HfPdCu4 (No. 216) / r2SCAN / electron-phonon resistivity at 300 K 20.4 uOhm cm